DFT results

When Ba2TiO4 (P21/c) is calculated with DD-RSH-CAM with spin-orbit coupling, the computed Eg^dir − Eg (DD-RSH-CAM) is 0.13 eV.
When ScVO4 (P2/c) is calculated with r²SCAN+rVV10, the volumetric mass density is 4.38 g/cm^3, the ΔE vs. competing phases is 38 meV per atom and the cohesive energy per atom is 6.55 eV per atom. Experiment gives ScVO4 (I41/amd) a density of 3600 kg/m³, or 3.6 g/cm³.
When NaNi2AlO6(0 0 1) (Pnma) (spin polarization neglected) is calculated with r²SCAN+U+rVV10, the surface energy σ is 1.40 J/m^2.
When CaSi7N10 (Pc) is calculated with an optimally tuned hybrid (PBE-based), the computed band gap indirectness (E_dir − Eg) from the optimally tuned hybrid is 0.13 eV, the tuned fraction of short-range exact exchange is 28.4 % and the spread of the WF selected for tuning is 1.37 Å².
When wurtzite InP (P63mc) is calculated with r²SCAN+rVV10, the volumetric mass density is 4.75 g/cm^3, the ΔE vs. competing phases is -247 meV per atom and the cohesive energy per atom is 3.44 eV per atom. Experimentally, InP (cubic, F-43m) has a density of 4.81 g/cm³ (300 K). Experimentally, InP (zincblende, F-43m) has a cohesive energy of 3.36 eV per atom.
We ran DFT (r2SCAN) on Zr3TiWMnGe3 (Immm) and found that its largest atomic magnetic moment is 3.54 μ_B, its μ0M is 0.01 T, its absolute value of the spin polarization at EF is 2 % and its energetic preference for ferromagnetism over the lowest-lying alternative ordering is -92 meV per magnetic atom.
When Li2FeAlO4 (Pc) is calculated with r²SCAN+U, the ΔHf is -2.46 eV per atom.
We ran r²SCAN+rVV10 on Hf5Pt2Cu3In3Sn2 (Cm) and found that its volumetric mass density is 11.33 g/cm^3, its ΔE vs. competing phases is 34 meV per atom and its cohesive energy per atom is 5.42 eV per atom.
We ran DFT (r2SCAN) on CuMnS2(10-17) (R3m) and found that its surface energy σ is 0.54 J/m^2.
We ran DFT (r2SCAN) on Mn3GeAs2 (P63/mmc) and found that its volume is 17.1 Å^3/atom.
We ran DFT (r2SCAN) on YRu4Ge2 (P42/mnm) and found that its volume is 16.0 Å^3/atom.
When NaBa4Lu3H6O6 (R-3) is calculated with r²SCAN+U, at the ground state's structure, the estimated depth of the Ce³⁺ 5d level below the conduction band edge is 0.75 eV.